First-principles data

| Formula | System | Functional | Remark | Result |
|---|---|---|---|---|
| ligand-exchange pathway from TaF5 + AlI3 to TaF4I + AlFI2 in the gas phase | - | PW6B95-D3(BJ)//ωB97X-D3(BJ) | not checked against measurements | H(products) − H(reactants) at 298 K 13.6 kJ/mol |
| the gas-phase reaction Mo(NEt2)4 → MoH(NEt2)3 + EtN=CHMe | - | PBE0-D3(BJ) | not checked against measurements; a ground state's spin is unsure | molar enthalpy of reaction, Δ_rH_m, at 298 K 151.3 kJ/mol; ΔS_rxn at 298 K and 1 bar 238 J/(mol K) |
| gas-phase reaction Al(CH3CH(CH2)CH3)2(dmap) → Al(CH3CH(CH2)CH3)(dmap) + CH3CH(CH2)CH3 | dmap: 1-dimethylamino-2-propoxide | RPBE//PBE0-D3(BJ) | not checked against measurements | 298 K enthalpy of reaction 268.9 kJ/mol |
| gas-phase abstraction Rh(C2H4)2(acac) + H → Rh(CH3C(O)CHC(CH2)O)(C2H4)2 + H2 | acac: acetylacetonate | ωB97M-V//ωB97X-D3(BJ) | this method missed its lab check on transition metals' reaction enthalpies | H(products) − H(reactants) at 298 K -35.3 kJ/mol; Gibbs free energy of reaction at 100 °C and 1 bar -42.5 kJ/mol; Gibbs free energy of reaction at 200 °C and 1 bar -44.9 kJ/mol; Gibbs free energy of reaction at 300 °C and 1 bar -47.5 kJ/mol; Gibbs free energy of reaction at 400 °C and 1 bar -50.2 kJ/mol |